Simulation summary

gaseous InMe(nPr) (name: methyl(propyl)indium) was studied in B2GP-PLYP-D3(BJ)//ωB97X-D3(BJ) (remark: not checked against measurements), where its vertical ionization energy equals 6.59 eV, its adiabatic ionization energy equals 5.62 eV, its vertical electron affinity equals 0.79 eV, its adiabatic electron affinity equals 1.23 eV and its anion vertical detachment energy equals 1.46 eV.
grain-boundary Ge in bcc Mo, S3 (111)[1-10] symmetric tilt boundary (solute at the most compressed Mo site of the GB, 1 atom per 0.69 nm²) was studied in r2SCAN (remark: this method missed its lab check), where its segregation energy from a substitutional site in bulk Mo (negative if bound) equals -0.90 eV.
the surface step Ta(CH<sub>3</sub>)<sub>3</sub>Cl<sub>2</sub>* + AlI<sub>2</sub>* → Ta(CH<sub>3</sub>)<sub>3</sub>Cl* + AlClI<sub>2</sub>* on the aluminum-terminated (110) face of Al<sub>3</sub>Ta was studied in rev-vdW-DF2 (remark: this method puts whole depositions too far uphill; an adsorbed state has a lower form, perhaps behind a barrier), where its reaction energy (each species adsorbed separately) equals -2.22 eV.
interstitial H in amorphous In-Ga-Zn oxide (In:Ga:Zn = 2:2:1) (charge -1, with H bonded to Ga at 1.66 Å, Zn at 1.81 Å, and 2.34 Å from the nearest O) was studied in r2SCAN (remark: a learned potential made the glass; this method's wavenumbers just missed their lab check), where its highest harmonic wavenumber of H equals 1509 cm-1 and its Bader charge of H equals -0.43 e.
Within r2SCAN, an O atom (of a hydroxyl; neighbours Ga at 1.94 Å (which has 4 O), Zn at 2.19 Å (4 O), Zn at 2.21 Å (4 O); H at 0.989 Å; 0.99 Å from the defect) at interstitial H (charge +1; as a hydroxyl; nearest metals Ga at 2.4 Å, Ga at 2.6 Å, Zn at 2.7 Å, Zn at 2.9 Å and In at 3.2 Å) in low-density non-crystalline InGaZnO<sub>4</sub> (mass density 4.75 g/cm³) (remark: such values missed their lab check; a learned potential made the glass) is found to have a quadrupole coupling C_Q of ¹⁷O of -4.47 MHz and a field-gradient asymmetry η of 0.81.
the gas-phase dissociation AlCl2(NMe2)⁺ → AlCl(NMe2)⁺ + Cl was studied in ωB97M-V//ωB97X-D3(BJ) (remark: not checked against measurements), where its dissociation energy at 0 K equals 3.77 eV.
An N atom (in C12H29HfN3; bonded to 2 C and Hf; N-C 1.46 Å, N-Hf 2.02 Å; one of 2 alike) of the adsorbed product of the step O-Hf(NEt2)3* + H → O-Hf(NEt2)2(NEtCHMe)* + H2 (earlier: Hf(NEt2)4 binds at O-H and loses NEt2 as HNEt2) on SiO<sub>2</sub>(101) (α-cristobalite, single SiOH: 4.9 nm⁻²) (surface concentration Γ = 0.61 nm⁻²) was studied in PBEsol ΔSCF on r2SCAN+rVV10 geometries (remark: its lab check passed, but had no case like this; the product may have lower forms), where its core-level N 1s binding energy (from the vacuum level of the adsorbate-free surface, calibrated to one measured line) equals 402.83 eV.
Within RPBE ΔSCF on r2SCAN+rVV10 geometries, a C atom (bonded to 3 H and N; one of 2 alike) of intact adsorbed SiMe3(NMe2) on adsorbate-free Co(0001) (surface concentration Γ = 1.19 nm⁻²) (remark: not checked against measurements) is found to have a core-level C 1s binding-energy shift (relative to C bonded to 3 H and N in gaseous SiMe3(NMe2), after adding the adsorbate-free surface's work function) of -0.79 eV.
A surface Mg atom (bonded to 5 O; 2.2 Å below the adsorbate-free surface's top heavy atom) beside reacted SiMe3Cl (split into C3H9Si (on O) and Cl (on Mg)) on clean (100) surface of MgO (surface concentration Γ = 0.71 nm⁻²) was studied in HSE06 ΔSCF on r2SCAN+rVV10 geometries (remark: its lab check passed, but had no case like this; other products may be lower), where its core-level Mg 2p3/2 binding-energy shift (relative to the substrate's own line) equals 0.52 eV.
Al grain-boundary diffusion in fcc Cu along the Σ5 (210)[001] symmetric tilt boundary was studied in PBEsol (remark: the same calculation in r2SCAN missed its lab check), where its segregation energy from its most stable site in bulk Cu (negative if bound) equals -0.20 eV.
MoCl5 adsorbed on a full inhibitor layer of isopropanol (bound by iPrOH + OH* → C3H7O* + H2O; 3.6 per nm²), less one molecule per cell, on amorphous Al2O3 with 7.2 OH per nm² (1.11 nm² cell, gas at 10 Pa) was studied in transition-state theory on HSE06-D3(BJ)//r2SCAN+rVV10 (remark: not checked against measurements; one patch of a glass that a learned potential made; the slab has a lower form; with estimated vibrations), where its log10 of the equilibrium fractional coverage by the intact molecule, ignoring reactions (400 °C) equals -8.5.
Within r2SCAN+rVV10, a slab model of the orthorhombic Pca21 ZrO<sub>2</sub> (101) surface (free-standing, 8 cation layers) (polar axis [001], clean surfaces, cell relaxed in plane, unrelaxed areas, surfaces named by the polarization before relaxation) (remark: this method missed its lab check; the film left that phase as it relaxed, and what it became depends on the search) is found to have a change from the bulk in the spacing between cation layers 1 and 2 (counted from the polarization's positive face) of -11.3 %, a change from the bulk in the spacing between cation layers 2 and 3 (counted from the polarization's positive face) of 2.1 %, a change from the bulk in the spacing between cation layers 3 and 4 (counted from the polarization's positive face) of 7.3 %, a change from the bulk in the spacing between cation layers 4 and 5 (counted from the polarization's positive face) of -2.6 %, a change from the bulk in the spacing between cation layers 5 and 6 (counted from the polarization's positive face) of 5.2 % and a change from the bulk in the spacing between cation layers 6 and 7 (counted from the polarization's positive face) of 10.2 %.
As on the Si site in GeSi<sub>3</sub> in #115 (ordered alloy, 2g site coordinated by 2 Si and 2 Ge, mean distance 2.38 Å) was studied in r2SCAN with HSE06 band edges + a hydrogenic model with r2SCAN's band mass (remark: this method missed its lab check), where its transition level above valence band (+1/0) equals 0.90 eV and its transition level below conduction band (+1/0) equals 0.03 eV.
Fe on the Ga site in β-gallia (Wyckoff position 4i, 6-fold coordinated by O, average bond length 2.00 Å) was studied in HSE06 (remark: a further charge may be stable; this method missed its lab check), where its lowest stable charge equals -1 e.
Si–Br bond cleavage in SiH<sub>3</sub>-Br via acid hydrolysis with H<sub>3</sub>O⁺ in water (extra explicit waters: 3, etchant: 1 M, mechanism: associative) was studied in DLPNO-CCSD(T)/CBS//B3LYP-D4 plus ωB97M-V/SMD solvation (remark: this method missed its lab check; probably too high, as the hydronium must stay beside the bond), where its Gibbs energy of the reactant complex relative to the separated reactants (25 °C) equals 35.0 kJ/mol, its Gibbs energy of the intermediate relative to the separated reactants (adduct, 25 °C) equals 52.9 kJ/mol, its Gibbs energy of the second transition state relative to the separated reactants (Si-Br breaks and H transfer, 25 °C) equals 62.9 kJ/mol and its Gibbs energy of the product complex relative to the separated reactants (25 °C) equals 42.0 kJ/mol.
Within ωB97M-V/SMD//B3LYP-D4 with no outer waters, the water-solvated [Ta(HPO<sub>4</sub>)(OH)<sub>3</sub>(H<sub>2</sub>O)<sub>2</sub>] complex (distorted octahedral, singlet, ligand bound by 1 phosphoryl O, protonated at phosphoryl O; ligand, in any protonation state: phosphate) is found to have a HOMO energy of -10.511 eV, a LUMO energy (may be a diffuse state) of 0.632 eV, a continuum solvation energy of -236.1 kJ/mol and a dipole moment of 17.95 D.